DFT results

Compound & Case & Functional & Remark & Result \\
\hline
amorphous indium-gallium oxide (1:1 In:Ga) & Ga atom (bonded to 4 O at 1.82 to 1.89 Å), pristine, quenched model 7 & r2SCAN & such values missed their lab check; a learned potential made the glass & nuclear quadrupole coupling constant C_Q of ⁷¹Ga 12.6 MHz; η$_{Q}$ 0.56 \\
amorphous indium-gallium oxide (1:5 In:Ga) & Ga atom (bonded to 4 O; 3.90 Å from the defect) at an O vacancy (charge 0; the missing O was bonded to 2 In and 2 Ga; nearest metals Ga at 1.0 Å, Ga at 2.2 Å, In at 2.2 Å, In at 2.8 Å and Ga at 3.2 Å) & HSE06 on r²SCAN geometries & such values missed their lab check; a learned potential made the glass; the sign means little, as η is near 1 & nuclear quadrupole coupling constant C_Q of ⁷¹Ga -23.3 MHz \\
amorphous indium-gallium oxide (2:1 In:Ga) & Ga atom (bonded to 5 O at 1.86 to 2.06 Å), pristine, quenched model 3 & HSE06 on r²SCAN geometries & such values missed their lab check; a learned potential made the glass & nuclear quadrupole coupling constant C_Q of ⁷¹Ga 26.4 MHz \\
amorphous Ga$_{2}$O$_{3}$ & Ga atom (bonded to 5 O; 3.43 Å from the defect) at interstitial H (charge -1; as H on metal; nearest metals Ga at 1.6 Å, Ga at 1.8 Å, Ga at 2.8 Å, Ga at 2.9 Å and Ga at 3.0 Å) & HSE06 on r²SCAN geometries & such values missed their lab check; a learned potential made the glass; usually not the lowest form at this charge & nuclear quadrupole coupling constant C_Q of ⁷¹Ga -15.9 MHz \\
a-InGaZnO (In:Ga:Zn = 3:2:1) & Ga atom (bonded to 4 O; 2.57 Å from the defect) at interstitial H (charge +1; as a hydroxyl; nearest metals Ga at 2.4 Å, Ga at 2.6 Å, Ga at 2.6 Å, In at 2.6 Å and In at 2.9 Å) & HSE06 on r²SCAN geometries & such values missed their lab check; a learned potential made the glass & nuclear quadrupole coupling constant C_Q of ⁷¹Ga -21.0 MHz \\
amorphous gallium-zinc oxide (5:1 Ga:Zn) & Ga atom (bonded to 4 O at 1.84 to 2.02 Å), pristine, quenched model 5 & r2SCAN & such values missed their lab check; a learned potential made the glass & nuclear quadrupole coupling constant C_Q of ⁷¹Ga -30.2 MHz; η$_{Q}$ 0.42 \\
amorphous Ga-Zn oxide (Ga:Zn = 1:1) & Ga atom (bonded to 5 O; to 4 O without the defect; 3.37 Å from the defect) at an O vacancy (charge +2; the missing O was bonded to 2 Ga and 1 Zn; nearest metals Zn at 1.5 Å, Ga at 2.1 Å, Ga at 2.9 Å, Zn at 3.1 Å and Ga at 3.3 Å) & LAK on r²SCAN geometries & such values missed their lab check; a learned potential made the glass; includes a lasting rearrangement of the glass & nuclear quadrupole coupling constant C_Q of ⁷¹Ga 19.7 MHz \\
amorphous indium-gallium oxide (1:2 In:Ga) & Ga atom (bonded to 4 O; 3.56 Å from the defect) at interstitial H (charge -1; as a hydroxyl; nearest metals Ga at 2.4 Å, Ga at 2.5 Å, Ga at 2.7 Å, Ga at 2.8 Å and In at 3.2 Å) & LAK on r²SCAN geometries & such values missed their lab check; a learned potential made the glass; it may ionize in a larger cell; metals trap two of the electrons, and in HSE06 such forms are almost never as stable as charge +1 & nuclear quadrupole coupling constant C_Q of ⁷¹Ga -27.8 MHz \\